DFT results

ordered MgMnSe0.5Te1.5 (P-4m2, #115) was studied in HSE06 (remark: not the ground state), where its mean atomic volume equals 32 Å^3/atom. Within MACE-MPA-0+D3(BJ) (machine-learned potential), LuSbBr6 (C2, #5) is found to have a softest optical mode frequency at q = 0 (negative if unstable) of 38.42 cm⁻¹. Within GGA-PBEsol, HfTe (I41md) is found to have an energy relative to the P-6m2 phase of 24.97 meV/atom. Within r2SCAN+SOC, AgPd3Ca2 (R-3m, #166) is found to have a ΔHf of -0.6 eV/atom. Within GGA-PBEsol, CuIrZr (Cmcm, #63) (P = 20 GPa) is found to have a softest optical mode frequency at q = 0 (negative if unstable) of 96.27 cm⁻¹. Heusler Ni2SnMg was studied in LDA, where its density of states within about 0.2 eV of the Fermi energy equals 0.465 states/eV per atom and its mean Fermi velocity ⟨vF⟩ equals 6.844 10⁵ m/s. Within GGA-PBEsol, BiLi2Rb (R3m, #160) is found to have a bulk elastic modulus of 15 GPa. Within GGA-PBEsol, ilmenite-type MgSnO3 (R-3) is found to have a ΔHf of -2.2 eV/atom. VHfO4 (I41md, #109) was studied in PET-OMat-S (machine-learned potential), where its softest optical mode frequency at q = 0 (negative if unstable) equals 92.27 cm⁻¹. Within r²SCAN, Sr3BaSbBr5 (Imm2, #44) ((010) biaxial strain, ε = -0.8%) is found to have a ΔE vs. the undeformed cell of 0.807 meV/atom and a direction-averaged in-plane stress σip (positive for tension) of -0.432 GPa. Within r²SCAN, Ir3Ti2La (P4/mmm, #123) is found to have a ΔHf of -0.9 eV/atom. ordered AgZn0.5Cd0.5 (I-4m2, #119) was studied in MACE-MPA-0 (machine-learned potential), where its ΔHf equals 0.0 eV/atom.